r2SCAN gives NaYO2 (R-3m) a formation enthalpy of -3.0 eV/atom. r2SCAN predicts that Be1 Lu2 O4 (No. 62) has a formation enthalpy of -3.6 eV/atom. PBE predicts that Cd1 Pt3 (No. 65) has a formation enthalpy of -0.2 eV/atom. r²SCAN+rVV10 gives CsMgI3 (P63/mmc) a formation enthalpy of -1.5 eV/atom.